Computed values

With LAK on r2SCAN geometries, we obtain for an O atom (bonded to 3 In and 1 Ga; 3.37 Å from the defect) at an O vacancy holding one H (charge +1; as H on metal; the missing O was bonded to 3 In and 1 Ga; nearest metals In at 2.1 Å, In at 2.2 Å, Ga at 2.3 Å, In at 2.3 Å and Ga at 3.3 Å) in amorphous InGaZnO$_{4}$ (remark: such values missed their lab check; a learned potential made the glass) a quadrupole coupling C_Q of ¹⁷O of -1.93 MHz.